Computed values

HISS predicts that F on O's site in amorphous In-Ga oxide (In:Ga = 1:5) (at an O site originally bonded to Ga at 1.84 Å, Ga at 1.87 Å, In at 2.09 Å) (remark: a learned potential made the glass; not checked against measurements; one site in one model; includes a lasting rearrangement of the glass) has a reaction energy of filling the O vacancy (negative if favourable) (from ½F2, charge 0 when empty and +1 when filled, Fermi level at the conduction band minimum) of -4.75 eV.
DD-PBE0 predicts that chlorine incorporated in place of oxygen in an amorphous In-Zn-O network (In-to-Zn ratio of 1 to 3) (at an O site originally bonded to Zn at 1.92 Å, Zn at 2.15 Å, In at 2.17 Å, In at 2.43 Å) (remark: a learned potential made the glass; not checked against measurements; one site in one model; includes a lasting rearrangement of the glass) has a reaction energy of filling the O vacancy (negative if favourable) (from ½Cl2, charge 0 when empty and +1 when filled, Fermi level at the conduction band minimum) of -1.60 eV and a reaction energy of filling the O vacancy (negative if favourable) (from ½Cl2, charge +2 when empty and +1 when filled, Fermi level at the conduction band minimum) of -2.09 eV.
HSE06 hybrid DFT predicts that a-InGaZnO (In:Ga:Zn = 10:1:1) with one O atom replaced by Cl (at an O site originally bonded to Ga at 1.86 Å, Ga at 1.87 Å, Zn at 1.97 Å) (remark: a learned potential made the glass; not checked against measurements; one site in one model) has a reaction energy of filling the O vacancy (negative if favourable) (from ½Cl2, charge +2 when empty and +1 when filled, Fermi level at the conduction band minimum) of -1.36 eV.
HSE06 (relaxed in HSE06) gives nitrogen incorporated in place of oxygen in an amorphous Ga-Zn-O network (Ga-to-Zn ratio of 5 to 1) (mean over sites) (remark: a learned potential made the glass; not checked against measurements, and a related check on crystals missed; the sites that gave a value needn't be typical) a reaction energy of filling the O vacancy (negative if favourable) (from ½N2, charge +2 when empty and -1 when filled, Fermi level at the conduction band minimum) of -2.16 eV.
HSE06 hybrid DFT gives F on O's site in amorphous InGaZnO4 (at an O site originally bonded to Ga at 1.83 Å, Zn at 1.93 Å, Zn at 1.96 Å) (remark: a learned potential made the glass; not checked against measurements; one site in one model; includes a lasting rearrangement of the glass) a reaction energy of filling the O vacancy (negative if favourable) (from ½F2, charge 0 when empty and +1 when filled, Fermi level at the conduction band minimum) of -4.78 eV and a reaction energy of filling the O vacancy (negative if favourable) (from ½F2, charge +2 when empty and +1 when filled, Fermi level at the conduction band minimum) of -4.17 eV.
DD-PBE0 predicts that a-InGaZnO (In:Ga:Zn = 3:2:1) with one O atom replaced by Cl (at an O site originally bonded to Ga at 1.88 Å, Ga at 1.89 Å, In at 2.25 Å, In at 2.29 Å) (remark: a learned potential made the glass; not checked against measurements; one site in one model; includes a lasting rearrangement of the glass) has a reaction energy of filling the O vacancy (negative if favourable) (from ½Cl2, charge 0 when empty and +1 when filled, Fermi level at the conduction band minimum) of -1.34 eV and a reaction energy of filling the O vacancy (negative if favourable) (from ½Cl2, charge +2 when empty and +1 when filled, Fermi level at the conduction band minimum) of -2.49 eV.
HISS predicts that Cl on O's site in amorphous In-Ga-Zn oxide (In:Ga:Zn = 5:1:3) (at an O site originally bonded to Zn at 2.10 Å, In at 2.10 Å, In at 2.12 Å, In at 2.33 Å) (remark: a learned potential made the glass; not checked against measurements; one site in one model; includes a lasting rearrangement of the glass) has a reaction energy of filling the O vacancy (negative if favourable) (from ½Cl2, charge 0 when empty and +1 when filled, Fermi level at the conduction band minimum) of -2.05 eV and a reaction energy of filling the O vacancy (negative if favourable) (from ½Cl2, charge +2 when empty and +1 when filled, Fermi level at the conduction band minimum) of -2.50 eV.
HSE06 (relaxed in HSE06) predicts that fluorine incorporated in place of oxygen in an amorphous In-Zn-O network (In-to-Zn ratio of 2 to 1) (at an O site originally bonded to Zn at 1.89 Å, Zn at 1.98 Å, In at 2.15 Å, In at 2.18 Å) (remark: a learned potential made the glass; not checked against measurements; one site in one model; includes a lasting rearrangement of the glass) has a reaction energy of filling the O vacancy (negative if favourable) (from ½F2, charge +2 when empty and +1 when filled, Fermi level at the conduction band minimum) of -3.66 eV.
r2SCAN meta-GGA predicts that Cl on O's site in amorphous In-Ga-Zn oxide (In:Ga:Zn = 2:1:2) (at an O site originally bonded to Ga at 1.82 Å, In at 2.17 Å, In at 2.27 Å, In at 2.31 Å) (remark: a learned potential made the glass; not checked against measurements; one site in one model) has a reaction energy of filling the O vacancy (negative if favourable) (from ½Cl2, charge +2 when empty and +1 when filled, Fermi level at the conduction band minimum) of -1.55 eV.